Task: estimate the r2SCAN+rVV10 result for H4P2O7 [P1] (spin-unpolarized).
Answer: calculated band gap 6.3 eV